First-principles data

With SCAN0, we obtain for W substituting for V in ZrV2O7 (Pa-3) (1 in 8) (remark: doubtful) a total spin moment ms of the cell of 1 μ_B.

Calculations on Re on the Mg site in MgC2 (P42/mnm, no. 136) (1 in 16) with r2SCAN+rVV10 yield a total spin moment ms of the cell of 1 μ_B and a largest local magnetic moment (spin contribution) of 0.531 μ_B.

Calculations on a neutral missing Al atom (site 3 of 8) in Al8PAs5Sb2 (Cm, no. 8) (32-atom cell) with DFT (PBEsol) (remark: doubtful: the moment doesn't fit the electron count, so bands are partly filled on this k-mesh) yield a total spin moment ms of the cell of 0.635 μ_B and a largest local magnetic moment (spin contribution) of 0.140 μ_B.

Calculations on neutral Zn on the Ir site in IrZnF6 (R-3, no. 148) (32-atom cell) with SOGGA yield a total spin moment ms of the cell of 5 μ_B and a largest local magnetic moment (spin contribution) of 1.004 μ_B.